Computed values

PBEsol predicts that a neutral germanium-on-nickel antisite defect (12-fold site) in BaNi3Ge2 (space group P6_3/mmc, hexagonal) (36-atom supercell, referenced to the pure elements) has an E_form of 0.1 eV.
r2SCAN+rVV10 predicts that a neutral missing lead atom (3-fold site) in PbZnS2 (space group P3m1, trigonal) (32-atom supercell, referenced to the pure elements) has an E_form of 3.5 eV.
r2SCAN+D3(BJ)-ATM+SOC gives a neutral phosphorus-on-boron antisite defect in InBPAs (space group Pmm2, orthorhombic) (32-atom supercell, referenced to the pure elements) (remark: doubtful: it includes the strain energy of another functional's geometry) an E_form of 0.4 eV.
PET-OMat-S+D3(BJ) (machine-learned potential) predicts that a neutral titanium-on-zirconium antisite defect in a sheet of ordered Zr0.5Ti0.5I2 (36-atom supercell, referenced to the pure elements) has an E_form of 0.6 eV.
PBEsol predicts that a neutral missing oxygen atom (next to 2 Fe) in TaFe2Pb3O9 (space group P-3m1, trigonal) (30-atom supercell, referenced to the pure elements) (remark: doubtful) has an E_form of 2.6 eV.
r2SCAN predicts that a neutral missing scandium atom (16-fold site) in Sc3Ni7P4 (space group C2/m, monoclinic) (28-atom supercell, referenced to the pure elements) has an E_form of 4.0 eV.
SOGGA predicts that a neutral S vacancy (site 3 of 4) in Cd2STe (space group R3m) (48-atom cell, from the pure elements) (remark: doubtful: it includes the strain energy of another functional's geometry) has an E_form of 2.7 eV.
optB88-vdW gives a neutral tellurium-on-sulfur antisite defect (site 4 of 4) in WSTe (space group Cm, monoclinic) (24-atom supercell, referenced to the pure elements) an E_form of 1.2 eV.